Compound & Symmetry & Functional & Result \\
\hline
WPt$_6$In & No. 123 & r2SCAN meta-GGA & states at the Fermi level per eV per atom of its element (W 5d) 1.52; states at the Fermi level per eV per atom of its element (Pt 5d) 0.31; states at the Fermi level per eV per atom of its element (In 5s) 0.016; states at the Fermi level per eV per atom of its element (In 5p) 0.32 \\
Pd2SnBi & Pmmn & r2SCAN meta-GGA & states at the Fermi level per eV per atom of its element (Pd 4d) 0.31; states at the Fermi level per eV per atom of its element (Sn 5s) 0.095; states at the Fermi level per eV per atom of its element (Sn 5p) 0.48; states at the Fermi level per eV per atom of its element (Bi 6s) 0.056; states at the Fermi level per eV per atom of its element (Bi 6p) 0.52 \\
Y$_4$AgSe$_3$ & No. 65 & r2SCAN meta-GGA & states at the Fermi level per eV per atom of its element (Ag 4d) 0.051; states at the Fermi level per eV per atom of its element (Y 4d) 0.99; states at the Fermi level per eV per atom of its element (Se 4p) 0.10 \\
Sc$_5$MgAg$_6$ & No. 71 & r2SCAN meta-GGA & states at the Fermi level per eV per atom of its element (Sc 3d) 1.02; states at the Fermi level per eV per atom of its element (Ag 4d) 0.064 \\
Mn$_{14}$FeCo & No. 123 & r2SCAN meta-GGA & states at the Fermi level per eV per atom of its element (Mn 3d) 0.50; states at the Fermi level per eV per atom of its element (Fe 3d) 0.53; states at the Fermi level per eV per atom of its element (Co 3d) 0.33 \\
Mn2Si & Immm & r2SCAN meta-GGA & states at the Fermi level per eV per atom of its element (Mn 3d) 0.54; states at the Fermi level per eV per atom of its element (Si 3p) 0.13 \\
PuRuGaH$_2$ & No. 63 & r2SCAN meta-GGA & states at the Fermi level per eV per atom of its element (Pu 6d) 0.29; states at the Fermi level per eV per atom of its element (Pu 5f) 1.28; states at the Fermi level per eV per atom of its element (Ru 4d) 0.56; states at the Fermi level per eV per atom of its element (Ga 4s) 0.029; states at the Fermi level per eV per atom of its element (Ga 4p) 0.28; states at the Fermi level per eV per atom of its element (H 1s) 0.012 \\
Ba2Au7As & P-4m2 & r2SCAN meta-GGA & states at the Fermi level per eV per atom of its element (Ba 5d) 0.26; states at the Fermi level per eV per atom of its element (Au 5d) 0.071; states at the Fermi level per eV per atom of its element (As 4s) 0.030; states at the Fermi level per eV per atom of its element (As 4p) 0.56 \\
Au2AlSn2 & Cmc21 & r2SCAN meta-GGA & states at the Fermi level per eV per atom of its element (Au 5d) 0.056; states at the Fermi level per eV per atom of its element (Al 3p) 0.27; states at the Fermi level per eV per atom of its element (Sn 5s) 0.036; states at the Fermi level per eV per atom of its element (Sn 5p) 0.33 \\
Ta5Rh & Cmmm & r2SCAN meta-GGA & states at the Fermi level per eV per atom of its element (Ta 5d) 0.59; states at the Fermi level per eV per atom of its element (Rh 4d) 0.33 \\
MgNi$_3$Al$_9$ & No. 12 & r2SCAN meta-GGA & states at the Fermi level per eV per atom of its element (Ni 3d) 0.27; states at the Fermi level per eV per atom of its element (Al 3p) 0.18 \\
Nb$_3$Se$_4$ & No. 176 & r2SCAN meta-GGA & states at the Fermi level per eV per atom of its element (Nb 4d) 0.81; states at the Fermi level per eV per atom of its element (Se 4p) 0.17 \\
LaRu$_2$ & No. 194 & r2SCAN meta-GGA & states at the Fermi level per eV per atom of its element (La 5d) 0.29; states at the Fermi level per eV per atom of its element (La 4f) 0.075; states at the Fermi level per eV per atom of its element (Ru 4d) 1.06 \\
Cu$_5$Au & No. 123 & r2SCAN meta-GGA & states at the Fermi level per eV per atom of its element (Cu 3d) 0.098; states at the Fermi level per eV per atom of its element (Au 5d) 0.082 \\
Li$_2$AgPb & No. 216 & r2SCAN meta-GGA & states at the Fermi level per eV per atom of its element (Ag 4d) 0.064; states at the Fermi level per eV per atom of its element (Pb 6s) 0.028; states at the Fermi level per eV per atom of its element (Pb 6p) 0.78 \\
SrPb$_2$IrO$_6$ & No. 14 & r2SCAN meta-GGA & states at the Fermi level per eV per atom of its element (Sr 4d) 0.006; states at the Fermi level per eV per atom of its element (Pb 6s) 0.010; states at the Fermi level per eV per atom of its element (Pb 6p) 0.016; states at the Fermi level per eV per atom of its element (Ir 5d) 0.18; states at the Fermi level per eV per atom of its element (O 2p) 0.028 \\